{"compound": "alpha-NaAlO2", "method": "PBE0@PBE", "calculated E_g^dir [eV]": 7.175}
{"compound": "anatase (TiO2)", "system": "+1% biaxial strain in the (110) plane", "method": "GLLB-SC", "calculated E_g^dir [eV]": 4.554, "observed": "unstrained TiO2 (anatase, I41/amd): smallest direct gap 3.5 eV"}
{"compound": "orthorhombic HfZrTi2O8", "space_group": "C222", "system": "+3.6% uniaxial strain along [001], other dimensions held", "method": "PW91", "calculated E_g^dir [eV]": 2.118}
{"compound": "trigonal Ge2Y2Te5", "space_group": "P-3m1", "system": "+0.75% biaxial strain in the (0001) plane", "method": "HSE06@PBE", "calculated E_g^dir [eV]": 1.338}